Calculated properties

| formula | space group | theory | result |
|---|---|---|---|
| hexagonal hafnium chromium germanide HfCrGe | P-62m | r2SCAN meta-GGA | mean net atomic charge of Hf from Bader analysis 1.41 e; mean net atomic charge of Cr from Bader analysis 0.24 e; mean net atomic charge of Ge from Bader analysis -1.65 e |
| tetragonal lutetium copper antimonide LuCuSb2 | P4/nmm | r2SCAN meta-GGA | g(E_F) 0.28 per eV per atom |
| LiScCr2O8 | I-4m2 | r2SCAN meta-GGA | minimum Cr–O interatomic distance 1.63 angstrom; minimum Sc–O interatomic distance 2.14 angstrom; minimum Li–O interatomic distance 2.18 angstrom |
| monoclinic lithium thallium cadmium selenide LiTlCdSe3 | Cm | r2SCAN + SOC | spin-orbit splitting energy Δ_0 of the valence band 0.36 eV; VB spin splitting 0.00 meV; VB spin-splitting coefficient α 0.20 eV Å; spin-orbit-induced spin splitting in the conduction band 0.00 meV; CB spin-splitting coefficient α 0.08 eV Å |